Simulation summary

When an interstitial Mg atom (Mg_i) in zirconium orthosilicate (ZrSiO4) (space group I4_1/amd) is calculated with DD-RSH-CAM (remark: this charge state isn't settled), the r_min(Mg–O), charge state q = -1 is 1.86 angstrom.